compound; system; theory; remark; result
amorphous multicomponent oxide with In, Ga and Zn cations in a mole ratio of 5:1:3; O atom (bonded to 2 In and 1 Zn at 1.98 to 2.05 Å), sample 5, generated by quenching, no defect introduced; LAK on r2SCAN geometries; "such values missed their lab check; a learned potential made the glass"; quadrupole coupling C_Q of ¹⁷O 4.95 MHz
amorphous ternary oxide containing indium and gallium in a mole ratio of 1 to 2; "O atom (of a hydroxyl; neighbours Ga at 1.93 Å (which has 4 O), In at 2.28 Å (7 O); H at 1.003 Å; 1.0 Å from the defect) at interstitial H (charge -1; as a hydroxyl; nearest metals Ga at 2.4 Å, In at 2.6 Å, Ga at 2.7 Å, Ga at 2.8 Å and Ga at 3.1 Å)"; HSE06 on r2SCAN geometries; "such values missed their lab check; a learned potential made the glass; metals trap two of the electrons, and in HSE06 such forms are almost never as stable as charge +1; includes a lasting rearrangement of the glass"; "quadrupole coupling C_Q of ¹⁷O -4.34 MHz; field-gradient asymmetry η 0.87"